Computed values

Within DD-PBE0 on HSE06 geometries, a defect pair of a fluorine substitutional on oxygen and a silicon substitutional on hafnium (F(O)–Si(Hf)) in hafnia (HfO2) (No. 29) (charge 0, spin 1/2, on the O site with 3 Hf at a mean 2.10 Å, about C1 symmetry, nucleus: O with 1 Si at 1.72 Å and 3 Hf at 2.27 to 2.33 Å, 1.72 Å from the atom with the most spin) (remark: this charge is never the stable one; the electron may be partly the host's own) is found to have an isotropic hyperfine parameter a for ¹⁷O of -58.0 MHz, an A_dip(¹⁷O) (A∥ = A_iso + 2A_dip) of -8.08 MHz, a ¹⁷O quadrupole coupling constant of -2.95 MHz and a net spin within the atom's Voronoi cell of 0.053 electrons.

Within r2SCAN, a Ga atom (bonded to 4 O; 2.95 Å from the defect) at an O vacancy holding two H (charge +2; as one H on metal and a hydroxyl; the missing O was bonded to 2 Ga and 1 Zn; nearest metals Zn at 1.7 Å, Ga at 1.8 Å, Ga at 3.1 Å, Ga at 3.3 Å and Ga at 3.3 Å) in non-crystalline Ga-Zn oxide of metal composition Ga:Zn = 2:1 (remark: such values missed their lab check; a learned potential made the glass; includes a lasting rearrangement of the glass) is found to have a ⁷¹Ga quadrupolar coupling constant C_Q of -18.4 MHz and an asymmetry ηQ of the quadrupole coupling tensor of 0.14.

An O vacancy (charge 0; 0.2 Å into the amorphous SiO2 from the interface; nearest its centre are Si at 1.4 Å, Si at 1.4 Å and O at 2.1 Å) in a stack of SiO2 over Si3N4 was studied in PBEsol on HSE06 geometries (remark: atoms' shifts narrowly missed their lab check; one small model of the interface), where its defect-induced O 1s core-level binding-energy shift without final-state effects, for an individual atom 3.3 Å from the defect centre equals 0.02 eV, its defect-induced Si 2p core-level binding-energy shift without final-state effects, for an individual atom 3.3 Å from the defect centre equals -0.12 eV and its defect-induced Si 2p core-level binding-energy shift without final-state effects, for an individual atom 3.5 Å from the defect centre equals -0.14 eV.

Within r2SCAN, an O atom (bonded to 2 In and 2 Zn at 1.94 to 2.24 Å) in non-crystalline In-Zn oxide of metal composition In:Zn = 5:1 (quenched, defect-free, sample ID 7) (remark: such values missed their lab check; a learned potential made the glass) is found to have a ¹⁷O quadrupolar coupling constant C_Q of -1.80 MHz and an asymmetry ηQ of the quadrupole coupling tensor of 0.75.